Simulation summary

trimethylindium on clean W(110), coverage 0.88 per nm², reacted: split into InCH3 (on W) and 2 × CH3 (on W), 2 In-C bonds opened by vdW-DF2 (remark: the same calculation in r2SCAN+rVV10 missed its lab check) -> reactive adsorption energy from the gas (negative if exothermic) -2.57 eV
atomic H adsorbed on Si(110), with one H on each top Si atom, coverage 0.80 per nm², reacted: H2 (with H from the surface, unbound) by rev-vdW-DF2//r2SCAN+rVV10 (remark: not checked against measurements; other products may be lower) -> reactive adsorption energy from the gas (negative if exothermic) -1.34 eV
CF2 on clean monoclinic HfO2(001), coverage 0.95 per nm², reacted: split into CF (on Hf and O) and F (on Hf), 1 C-F bond opened by rev-vdW-DF2//r2SCAN+rVV10 (remark: not checked against measurements; the surface is metastable, as it has a lower form) -> reactive adsorption energy from the gas (negative if exothermic) -4.05 eV
butanal adsorbed on amorphous SiO2 with 2.1 OSiMe3 and 2.1 OH per nm², coverage 0.69 per nm², reacted: C5H11O (with CH3 from the surface, on Si) by RPBE-D3//r2SCAN+rVV10 (remark: not checked against measurements; one small patch, and a learned potential made the glass; the surface is metastable, as it has a lower form; other products may be lower) -> reactive adsorption energy from the gas (negative if exothermic) -1.57 eV
clean beta-phase Mo2N(001) substrate after PH3 adsorption, coverage 0.69 per nm², reacted: split into PH (on Mo) and 2 × H (on Mo), 2 P-H bonds opened by RPBE (remark: the same calculation in r2SCAN+rVV10 missed its lab check; the surface is metastable, as it has a lower form; other products may be lower) -> reactive adsorption energy from the gas (negative if exothermic) -2.34 eV
HF adsorbed on the clean anatase TiO2(001) surface, coverage 0.78 per nm², reacted: split into F (on Ti) and H (on O), 1 F-H bond opened by ωB97M-V//r2SCAN+rVV10 (remark: not checked against measurements; the real surface's reconstruction is left out) -> reactive adsorption energy from the gas (negative if exothermic) -2.59 eV
HF on the clean wurtzite ZnO(10-10) surface, coverage 0.75 per nm², reacted: split into F (on Zn) and H (on O), 1 F-H bond opened by r2SCAN+rVV10 (remark: not checked against measurements) -> reactive adsorption energy from the gas (negative if exothermic) -1.55 eV
Ta(NtBu)(NEt2)3 adsorbed on Ru(0001), with a full layer of H in fcc hollows, coverage 0.63 per nm², reacted: TaC16H40N4 (with H from the surface, unbound) by vdW-DF2 (remark: not checked against measurements; other products may be lower) -> reactive adsorption energy from the gas (negative if exothermic) -1.43 eV
HBr adsorbed on fluorinated β-Ga2O3(010), with 2.9 terminal F and 8.7 bridging F per nm², coverage 0.73 per nm², reacted: split into Br (on Ga) and H (on F), 1 Br-H bond opened by ωB97M-V//r2SCAN+rVV10 (remark: not checked against measurements; the surface is metastable, as it has a lower form; other products may be lower) -> reactive adsorption energy from the gas (negative if exothermic) -1.02 eV
EtOH adsorbed on bare β-Si3N4(0001), coverage 0.67 per nm², reacted: split into C2H5O (on Si) and H (on N), 1 O-H bond opened by ωB97M-V//r2SCAN+rVV10 (remark: not checked against measurements; the surface is metastable, as it has a lower form; other products may be lower) -> reactive adsorption energy from the gas (negative if exothermic) -4.08 eV
adsorbed SiCl4 on fluorinated monoclinic-phase ZrO2(001) with a bridging F density of 7.5 nm⁻², coverage 0.93 per nm², reacted: split into SiCl3 (on O and Zr) and Cl (on Zr), 1 Si-Cl bond opened by RPBE-D3//r2SCAN+rVV10 (remark: not checked against measurements; other products may be lower) -> reactive adsorption energy from the gas (negative if exothermic) -0.94 eV
PH3 on clean RuAl(110), coverage 1.00 per nm², reacted: split into PH (on Ru) and 2 × H (on Ru), 2 P-H bonds opened by r2SCAN+rVV10 (remark: this method missed its lab check; other products may be lower) -> reactive adsorption energy from the gas (negative if exothermic) -3.61 eV